Calculated properties

According to DFT-PBEsol, the band of the rock of CH3 bonded to Si (mixed with the antisymmetric Si-C stretch of CH3 bonded to Si; the 3rd highest in wavenumber of 3 such; 2 modes per cell) at the reacting site after the step O-H* + SiMe3(NMe2) → O-SiMe3* + HNMe2 on ZrO₂(1̄11) (monoclinic, hydroxylated, 4.5 bridging OH/nm²) (slab model with a cell area of 1.3 nm²) (remark: not checked against measurements; the product may have lower forms) has an IR intensity per cell with the field normal to the surface of 0.1 km/mol.
At the DFT-PBEsol level, the band of the scissor of SiH2 bonded to Ge and Si (one mode per cell) at the reacting site after the step Si2H6(g) → Si2H5* + H* (at neighbouring atoms of two dimers in one row (bare Si and bare Ge)) on bare Si(001)-2×1 (slab model with a cell area of 2.4 nm²) (remark: not checked against measurements; the product may have lower forms) shows an IR intensity per cell with the field normal to the surface of 4.1 km/mol.
According to DFT-PBEsol, the band of the rock of CH3 bonded to C (mixed with the twist of CH2 bonded to C and S; the higher in wavenumber of 2 such; one mode per cell) at the reacting site after the step EtSH → SEt* + H* (EtSH dissociates at a bond to H) on Ru(0001) with no preadsorbed species (slab model with a cell area of 1.0 nm²) (remark: not checked against measurements; the product may have lower forms) has an IR intensity per cell with the field normal to the surface of 0.0 km/mol.
At the rev-vdW-DF2 level, the band of the bend of OH bonded to Si (the highest in wavenumber of 3 such; one mode per cell) at the reacting site before the step O-H* + SiMe3Cl → O-SiMe3* + HCl on a-SiO₂ surface at a coverage of 4.1 OH/nm² (slab model with a cell area of 1.5 nm²) (remark: not checked against measurements; one small patch, and a learned potential made the glass) shows an IR intensity per cell with the field normal to the surface of 12 km/mol.
According to DFT-PBEsol, the band of the scissor of NH2 bonded to N (mixed with the wag of NH2 bonded to N; one mode per cell) at the reacting site after the step N-MoF5* + N2H4 → N-MoF4(NHNH2)* + HF (earlier: MoF6 binds at N-H and loses F as HF; one surface proton had also moved) on β-Si3N4(0001) with 6.0 NH2 and 6.0 NH per nm² (1.5 nm² cell) (remark: not checked against measurements; the product may have lower forms; rough, from few k-points) has a per-cell infrared absorption intensity summed over x and y in the surface plane of 6.3 km/mol.
At the r2SCAN+rVV10 level, the band of the bend of OH bonded to two Al (one mode per cell) at the reacting site after the step O-MoF5* + H2O → O-MoF4(OH)* + HF (earlier: MoF6 binds at O-H and loses F as HF) on surface-hydroxylated α-Al₂O₃(0001) with bridge-bonded OH at an areal density of 15.3 nm⁻² (slab model with a cell area of 1.4 nm²) (remark: not checked against measurements; the product may have lower forms; less sure, as it couples to atoms that were held) shows an IR intensity per cell with the field normal to the surface of 4.5 km/mol.
According to DFT-PBEsol, the band of the umbrella of GeH3 bonded to Ge (one mode per cell) at the reacting site after the step GeH4(g) → GeH3* + H* (at two bonded surface atoms (bare Ge and bare Ge)) on otherwise H-passivated (110) surface of Ge (slab model with a cell area of 1.4 nm²) (remark: not checked against measurements; the product may have lower forms) has an IR intensity per cell with the field normal to the surface of 69 km/mol.
At the rev-vdW-DF2 level, the band of the O-H stretch of hydrogen-bonded OH bonded to two Ga (the 4th highest in wavenumber of 4 such; 2 modes per cell) on hydroxylated β-Ga2O3(010), with 5.8 terminal OH and 5.8 bridging OH per nm² (1.4 nm² cell) (remark: not checked against measurements) shows an IR intensity per cell with the field normal to the surface of 210 km/mol.
At the DFT-PBEsol level, the band of the scissor of NH2 bonded to Al (the higher in wavenumber of 2 such; 2 modes per cell) on AlN(0001) slab with its topmost Al atoms present as 75% Al–NH₂ and 25% Al–NH₃ (slab model with a cell area of 1.0 nm²) (remark: not checked against measurements; the slab has an unscreened polarization field) shows an IR intensity per cell with the field normal to the surface of 0.0 km/mol.
According to DFT-PBEsol, the band of the bend of GeH bonded to three Si (mixed with the bend of GeH bonded to two Ge and Si; 2 modes per cell) on Si0.5Ge0.5(100), with OH on each dimer's Si and H on its Ge, on alternate sides of the row (1.2 nm² cell) (remark: not checked against measurements; one random arrangement of the alloy) has an IR intensity per cell with the field normal to the surface of 0.1 km/mol.
According to DFT-PBEsol, the band of the Si-H stretch of SiH bonded to two Ge and Si (one mode per cell) at the reacting site after the step SiH4(g) → SiH3* + H* (at the two atoms of one dimer (bare Si and bare Si)) on clean Si0.25Ge0.75(001)-2×1 (slab model with a cell area of 2.5 nm²) (remark: not checked against measurements; the product may have lower forms; rough, from few k-points) has a per-cell infrared absorption intensity summed over x and y in the surface plane of 8.4 km/mol.
At the rev-vdW-DF2 level, the band of the Si-H stretch of SiH3 bonded to Si (the higher in wavenumber of 2 such; one mode per cell) at the reacting site after the step SiH4(g) → SiH3* + H* (at an atom of a step's edge and the lower terrace's nearest (bare Si and bare C); with very narrow terraces) on otherwise H-covered 4H-SiC(000-1) with bilayer steps (slab model with a cell area of 2.6 nm²) (remark: not checked against measurements; the product may have lower forms) shows an IR intensity per cell with the field normal to the surface of 0.3 km/mol.
At the r2SCAN+rVV10 level, the band of the Si-H stretch of SiH bonded to Ge and two Si (one mode per cell) at the reacting site after the step GeH4(g) → GeH3* + H* (at the two atoms of one dimer (bare Si and bare Si)) on clean Si0.75Ge0.25(001)-2×1 (slab model with a cell area of 2.4 nm²) (remark: not checked against measurements; this method's intensities are noisy on Si and Ge, and weak ones by twofold or more; the product may have lower forms) shows an IR intensity per cell with the field normal to the surface of 15 km/mol.
According to DFT-PBEsol, the band of the C-H stretch of CH bonded to three C (one mode per cell) at the reacting site before the step C-H* + HfCl4 → C-HfCl3* + HCl on H-passivated diamond(111) with a single H on each top-layer C (slab model with a cell area of 0.9 nm²) (remark: not checked against measurements) has an IR intensity per cell with the field normal to the surface of 13 km/mol.
According to DFT-PBEsol, the band of the Si-O stretch of OH bonded to Si (the lower in wavenumber of 2 such; 2 modes per cell) on a-Si₂N₂O with 1.7 NH₂, 3.4 OH and 3.4 NH surface sites per nm² (slab model with a cell area of 1.2 nm²) (remark: not checked against measurements; one small patch, and a learned potential made the glass) has an IR intensity per cell with the field normal to the surface of 2.3 km/mol.
At the r2SCAN+rVV10 level, the band of the O-H stretch of hydrogen-bonded OH bonded to two Hf (one mode per cell) at the reacting site after the step O-H* + HfCl4 → O-HfCl3* + HCl on hydroxylated monoclinic HfO2(-111), with 2.3 terminal OH and 2.3 bridging OH per nm² (1.3 nm² cell) (remark: not checked against measurements; the product may have lower forms) shows an IR intensity per cell with the field normal to the surface of 28 km/mol.